Simulation summary

## aluminum nitride, H–Ga complex (Hᵢ–Ga_{Al}), charge -1, Cs symmetry, local vibrational mode: the 3rd highest of 3
r2SCAN meta-GGA results
H→D isotope shift of the defect's harmonic vibrational frequency: -372.1 cm^-1
ratio of harmonic wavenumbers before and after replacing the H atom in the defect with deuterium: 1.368

## rhombohedral perovskite lanthanum aluminate, H–Si complex (Hᵢ–Si_{Al}), charge 0, C1 symmetry, local vibrational mode: the highest of 3
r2SCAN meta-GGA results
remark: may depend on the cell's size and k-points
H→D isotope shift of the defect's harmonic vibrational frequency: -451.3 cm^-1
ratio of harmonic wavenumbers before and after replacing the H atom in the defect with deuterium: 1.404